Ti2RhH2 (space group I4/mmm) | DFT (r2SCAN) | formation energy: -0.6 eV/atom
Au2HgAs2 (space group Cmcm, orthorhombic) | hybrid DFT (HSE06) | theoretical band gap: 0.6 eV
Rb2Li2HfSe4 (space group C2/m, monoclinic) | DFT (r2SCAN) | magnetic moment: 0.0 μB/atom
KNbBr6 (space group Cm, monoclinic) | r²SCAN+rVV10 | magnetic moment: 0.0 μB/atom
Cs6Ge3Br2Cl10 (space group Cm, monoclinic) | r²SCAN+rVV10 | density: 3.47 g/cm³ | energy above competing phases: 28 meV/atom | cohesive energy: 3.30 eV/atom
KBiZr2O6 (space group R3, rhombohedral) | DFT (r2SCAN) | volume: 14 Å³/atom
NiZnAl2 (space group P4/mmm) | DFT (r2SCAN) | volume: 14 Å³/atom
SrHg4 (space group Imma, orthorhombic) | DFT (r2SCAN) | width of the hyperbolic range of photon energy: 0.00 eV | chroma C*: 7 | lightness L*: 80 | redness a*: 6 | yellowness b*: -4 | least plasma energy over polarisations: 4.70 eV
Ho2ScTaO7 (space group Imma) | GW (G0W0 from r²SCAN) (remark: 4f levels left out) | theoretical band gap: 5.0 eV
SrAuAl (space group P4/nmm, tetragonal) | DFT (r2SCAN) | volume: 25 Å³/atom
MgCdGeSe4 (space group Pnma) | DFT (r2SCAN) | electronic permittivity: 6.69 | lowest optical vibration at Γ: 29 cm⁻¹ | highest vibration at Γ, with the longitudinal shift: 314 cm⁻¹
KNi2CoO6 (space group Cmcm, orthorhombic) | Boltzmann equation in r²SCAN+U | mean lattice thermal conductivity at 300 K by the Boltzmann equation in r2SCAN+U: 36.34 W/(m K) | share of the lattice thermal conductivity that is tunnelling between modes at 300 K by the Boltzmann equation in r2SCAN+U: 2 %
α-PtO2 (space group P-3m1, trigonal) | r²SCAN+rVV10 | formation energy: -0.6 eV/atom [experiment: PtO2 (phase not stated): formation enthalpy -134 kJ/mol (298 K)]
beta′-MoO3 | r²SCAN+rVV10 | lowest optical vibration: 75 cm⁻¹ | highest vibration at Γ, with the longitudinal shift: 1021 cm⁻¹
BiSbTeS2 (space group R3m) | r²SCAN+rVV10 | static dielectric constant: 75
InSbTe3 (space group P3m1, trigonal) | r²SCAN+rVV10 | density: 6.36 g/cm³ | energy above competing phases: 13 meV/atom | cohesive energy: 2.85 eV/atom | states at Fermi level: 0.08 per eV per atom
CaIrIn5 (space group P4/mmm, tetragonal) | DFT (PBE) | magnetic moment: 0.0 μB/atom
NdZnSbO (space group P4/nmm), temperature: 600 | scattering in proportion to the density of states in r²SCAN with spin-orbit coupling | Seebeck coefficient without doping at 600 K, with scattering in proportion to the density of states: -208 μV/K
Ba4BeO3Te2 (space group P63/mmc) | DFT (r2SCAN) | density: 4.83 g/cm³ | cohesive energy: 5.03 eV/atom
Ta2ReRu (space group Fm-3m) | phonons alone in PBEsol, at 300 K | mean free path of electrons at 300 K: 4.3 nm
In3O3(BO3) (space group P63/m, hexagonal) | DFT (r2SCAN) | volume: 13 Å³/atom
KAgBr2 (space group R-3m, rhombohedral) | DFT (r2SCAN) | volume: 29 Å³/atom
Sr2TiTaO6 (space group I4/m) | DFT (r2SCAN) | volume: 13 Å³/atom
HgVO3 (space group C2/m, monoclinic) | r²SCAN+rVV10 (remark: without LO-TO splitting) | highest zone-center phonon: 946 cm-1